First-principles data

gaseous TaCl2, name: tantalum dichloride by r²SCAN-D4//ωB97X-D3(BJ) (remark: the doublet is spin-contaminated, so the true gap may differ much; a ground state's spin is unsure) → electronic energy of the S = 1/2 state relative to the S = 3/2 state 0.16 eV